LDA predicts that cubic double perovskite strontium aluminum tantalate has a theoretical bandgap of 3.48 eV.
r2SCAN predicts that GdAgOSe (P4/nmm) (+1.5% biaxial strain in the (001) plane) has a highest spin moment of any atom of 6.753 Bohr magnetons, a strain-induced change in total energy of 3.996 meV atom⁻¹ and an average in-plane stress (tensile positive) of 2.370 GPa.
MACE-MPA-0 (machine-learned potential) predicts that GaFeO$_{4}$ (#14) (remark: not the ground state) has a modulus of rigidity (Hill average) of 52.06 GPa, a modulus of elasticity (Hill average) of 136.2 GPa, a VRH Poisson's ratio of 0.308, a polycrystalline longitudinal sound velocity of 6.077 km s⁻¹, a transverse sound velocity v$_{t}$ of the polycrystalline aggregate of 3.203 km s⁻¹ and a Debye temperature from elastic constants of 489.4 K.
HSE06 gives YLaO$_{2}$Te (#107) (under biaxial strain of -0.8% in the (001) plane) a theoretical E$_{g}$ (direct) of 3.079 eV, a hole conductivity effective mass (directional harmonic mean) of 0.450 m₀, a strain-induced change in total energy of 1.596 meV atom⁻¹ and an average in-plane stress (tensile positive) of -1.565 GPa.
PET-MAD-S 1.6 (machine-learned potential) predicts that WTiSi2 (Pmn21) (-3.6% biaxial strain in the (010) plane) (remark: doubtful: it relaxed to a cell whose proportions differ from the given one's by over 8%) has a strain-induced change in total energy of 39.04 meV atom⁻¹ and an average in-plane stress (tensile positive) of -12.15 GPa.
HSE06+D3 predicts that C$_{4}$H$_{4}$N$_{8}$O$_{2}$ (#14) (-1.2% uniaxial deformation along [001]) has a m$_{e}$* of 4.86 m₀.
r2SCAN predicts that AsTaO$_{4}$ (#36) has an atomic volume of 13.1 Å³/atom.
HSE06 gives Na2InGaTe4 (Amm2) a m$_{e}$* of 0.18 m₀.